First-principles data

With optB88-vdW, we obtain for ScLi3As2 (P-3m1) a cell volume per atom of 16 Å^3/atom.